compound; system; method; shortest Cr–ligand bond distance among the carboxyl O donors [angstrom]; maximum Cr–O(carboxyl) bond distance [angstrom]; Cr–N_amine bond distance [angstrom]
monoanion [Cr(C₁₀H₁₂N₂O₈)]⁻ in water solution; "distorted octahedral, quartet, ligand bound by 2 amine N and 4 carboxyl O; ligand, in any protonation state: ethylenediaminetetraacetate"; B3LYP-D4/C-PCM with no outer waters; 1.969; 1.991; 2.087